{"compound": "CaNiRuB2", "space_group": "I-4m2", "method": "r2SCAN", "reflectance dip wavelength [nm]": 400, "reflectivity at the dip wavelength [%]": 35}